Calculated properties

| crystal | symmetry | system | theory | remark | result |
|---|---|---|---|---|---|
| Mo2C | P-31m | B substituting for C (site 1 of 2), 1 in 9 | HISS | - | electronic density of states near the Fermi level (within about 0.4 eV) 0.450 states/eV per atom |
| MnFeIr2Co2Ga2 | P-4m2 | substitutional Cu impurity at the Mn site (CuMn), 1-in-4 replacement | r2SCAN meta-GGA | - | lattice constant a 4.173 angstrom; cell length c 5.898 angstrom; average bond length at the dopant site (8 nearest neighbors) 2.536 angstrom; volume change per atom 0.094 % |
| Ca4MgS5 | Immm | neutral vacancy on the Ca sublattice (VCa) (site 2 of 2), pure-element reservoirs, 30-atom supercell | mBEEF | doubtful: it includes the strain energy of another functional's geometry | defect formation energy 8.10 eV |
| AgBC4N4 | P-43m | substitutional Sc impurity at the Ag site (ScAg), 1-in-4 replacement | HSE06 hybrid DFT | - | calculated maximum bandgap in the neighbourhood of the Fermi energy 4.460 eV; calculated energy gap between occupied and unoccupied states 1.005 eV; total spin moment ms of the cell 2 Bohr magnetons; largest single-site spin moment (m_max) 0.635 Bohr magnetons |
| Y2ScIn3Se6 | C2/m | (010) surface, 12.0 Å film | DFT-LDA | - | CBM depth below vacuum 3.36 eV |
| ordered BaIn0.5Ga1.5O4 | R-3m | - | r2SCAN meta-GGA | doubtful | directional harmonic mean hole mass ⟨1/mh*⟩⁻¹ 2.869 m_0 |
| InGeTe | R-3m | substitutional Pb impurity at the In site (PbIn), 1-in-8 replacement | rev-vdW-DF2 | - | ΔE_sub 0.90 eV |
| InAl2BP4 | Pm | neutral In on the B site (InB), 32-atom supercell | evGW0@PBEsol | - | calculated maximum bandgap in the neighbourhood of the Fermi energy 1.549 eV; calculated energy gap between occupied and unoccupied states 1.549 eV |
| RhGa4(001) surface | P-42_1c | film thickness 13.0 Å | r2SCAN meta-GGA | - | ⟨dNN⟩ 2.517 angstrom; film thickness t from the outermost nuclear positions 11.97 angstrom; minimum atomic pair distance r_min 2.477 angstrom |
| TaNb2Mo3 | Pmma | - | optB88-vdW | - | electronic density of states near the Fermi level (within about 0.4 eV) 0.731 states/eV per atom |
| Ba2SiO2S2 | P2_1/m | substitutional Cl impurity at the S site (ClS) (5-fold site), 1-in-8 replacement | r2SCAN meta-GGA | - | calculated energy gap between occupied and unoccupied states 1.475 eV |
| CaZn11 | I41/amd | neutral Zn vacancy (site 1 of 3), 24-atom cell | r2SCAN meta-GGA | - | average outward relaxation of the first-neighbor shell around the defect -0.018 angstrom; largest displacement of a host atom 0.101 angstrom |